1. CoIr3 (11-20) surface (R-3m), 5.4 Å thick layer: DFT-r2SCAN (remark: doubtful) work function φ 5.02 eV
2. calcium dichloride, slab cut parallel to the (101) plane, roughly 14 Å in thickness, outermost Cl sites occupied by Br: HISS calculated direct gap Eg,dir 6.215 eV
3. AlMoNiTa (110) surface (F-43m), 10.8 Å thick layer: vdW-DF3-opt2 (remark: doubtful: it includes the strain energy of another functional's geometry) E_surf 2.36 J/m^2
4. Pt3Ni4 (R3m), (11-20) surface, 6.6 Å film: DFT-PBEsol work function φ 4.94 eV
5. aurous iodide (Fddd), chlorine-on-iodine substitution, 1 in every 16 substituted: MS0 (remark: doubtful: it includes the strain energy of another functional's geometry) ΔE_sub -0.05 eV
6. Ca2InZn3 (010) surface (Cm), 4.5 Å thick layer: DFT-r2SCAN mean distance to the closest neighbouring atom 2.733 Å, separation of the film's two opposite outermost atomic planes 2.615 Å, minimum interatomic distance 2.479 Å
7. Mn2RuSn (110) surface (F-43m), 4.3 Å thick layer: DFT-HSE06 calculated energy band gap 0.00 eV
8. FeGeNbScSi (Cm): r2SCAN+rVV10 formation energy from the elements -0.53 eV/atom